DFT results

With PBE, we obtain for the tetragonal O4TiV(1 0 0) surface (space group No. 119) (3.8 Å film) an electronic density of states near the Fermi level (within about 0.2 eV) of 0.572 states/eV per atom, a degree of spin polarisation around E_F of 77.70 % and a highest spin magnetic moment among all atomic sites of 0.496 Bohr magnetons.

Calculations on the (010) surface of HfTaSi (space group Amm2) (7.1 Å film) with PBE yield an electronic density of states near the Fermi level (within about 0.2 eV) of 0.857 states/eV per atom.

With r2SCAN, we obtain for a slab model of the (111) surface of Ir (about 11 Å thick, with Rh for the outermost Ir) an electronic density of states near the Fermi level (within about 0.2 eV) of 1.283 states/eV per atom.

With PBEsol, we obtain for an isolated sheet of monoclinic Se4SnTi (space group No. 10) (1 layer) an electronic density of states near the Fermi level (within about 0.2 eV) of 0.209 states/eV per atom.

With PBEsol, we obtain for Co3Si (space group P63/mmc) an electronic density of states near the Fermi level (within about 0.2 eV) of 1.421 states/eV per atom, a degree of spin polarisation around E_F of -60.16 % and a highest spin magnetic moment among all atomic sites of 1.017 Bohr magnetons.

With PBEsol, we obtain for the (010) surface of NiCu5 (space group C2/m) (5.4 Å film) (remark: doubtful) an electronic density of states near the Fermi level (within about 0.2 eV) of 0.434 states/eV per atom.

Calculations on the orthorhombic Al3NiRu2(0 1 0) surface (space group No. 65) (12.3 Å film) with PBEsol yield an electronic density of states near the Fermi level (within about 0.2 eV) of 0.426 states/eV per atom.

Calculations on the (0001) surface of 4H-Cu (space group P63/mmc) (6.2 Å film) with PBEsol+D3(BJ) (remark: doubtful) yield an electronic density of states near the Fermi level (within about 0.2 eV) of 0.343 states/eV per atom.